polar o-Hf0.5Zr0.5O2 co-doped on the cation sublattice with Al (6.25%) and Ta (6.25%), fully relaxed, one Hf14Zr14Al2Ta2O64 SQS, lowest unconstrained polarization switching pathway found for 32 f.u.; DFT-LDA (remark: not checked against measurements); ΔE_sw (switching barrier): 29.2 meV per formula unit
the gas-phase reaction Sc(NMe2)3 → ScH(NMe2)2 + MeN=CH2; ωB97M-V//PBE0-D3(BJ) (remark: not checked against measurements); molar enthalpy of reaction, Δ_rH_m, at 298 K: 188.7 kJ/mol; reaction free energy at 298 K and 1 bar: 137 kJ/mol; reaction free energy at 500 K and 1 bar: 99 kJ/mol; reaction free energy at 700 K and 1 bar: 62 kJ/mol
the reaction CH3C(C)C(CH2)CH3* + O* → CH3C(C)C(CH)CH3* + OH* on Ru(0001); optB88-vdW//rev-vdW-DF2 (remark: not checked against measurements); ΔE of reaction with adsorbates at infinite separation: 0.23 eV
free-standing (100) slab of tetragonal (P42/nmc) HfO2 with 8 cation layers, (a, b, c) = (3.6, 3.6, 5.2) Å for indexing, 2:1 F-for-O exchange on both faces, 1 O replaced per face per 37 Å² cell; one-shot HSE06 on r2SCAN+rVV10 orbitals and geometries (remark: not checked against measurements); bulk energy difference ΔE, parent phase minus monoclinic (P21/c) phase: 155.5 meV per cation